First-principles data

- a-InGaZnO<sub>4</sub> (low density, 4.75 g/cc), O atom (bonded to 1 In and 2 Ga; 3.51 Å from the defect) at an O vacancy holding one H (charge +1; as H on metal; the missing O was bonded to 3 In; nearest metals In at 1.9 Å, In at 2.1 Å, In at 2.1 Å, Zn at 3.2 Å and Zn at 3.4 Å): HSE06 on r²SCAN geometries (remark: such values missed their lab check; a learned potential made the glass) ¹⁷O quadrupole coupling constant (C_Q) 5.45 MHz